Simulation summary

the reaction Ti(CH3CH(CH3)O)2* → Ti(CH3CH(CH3)O)* + CH3CH(CH3)O* on Si/Ti-terminated Ti5Si3(0001) was studied in r2SCAN+rVV10//rev-vdW-DF2 (remark: the same calculation in rev-vdW-DF2 missed its lab check; run without spin, with rev-vdW-DF2's change with spin added; the program warned about an electronic state; the saddle has no imaginary mode on a rigid slab), where its reaction barrier measured from the adsorbed reactant equals 0.74 eV.

the gas-phase protolysis SiBr(OH)3 + H2O → Si(OH)4 + HBr was studied in PW6B95-D3(BJ)//ωB97X-D3(BJ) (remark: the same calculation in ωB97M-V missed its lab check on activation energies), where its Δ‡H at 298 K (singlet PES, referenced to separated reactants) equals 42.2 kJ/mol.